DFT results

## ordered LiGa0.5Al0.5O2 in R-3m
DFT (r2SCAN) results
calculated band gap: 5.6 eV

## Na7Ga9S16 in P1
hybrid DFT (HSE06) results
calculated minimum direct band gap: 3.63 eV
calculated SOC-corrected band gap: 3.02 eV

## KCu5Si3 in Cmcm
DFT-PBEsol results
volume: 15 Å3/atom

## Cd4ZnBe3S8(011) slab in Pc
r2SCAN+rVV10 results
surface formation energy: 0.6 J/m^2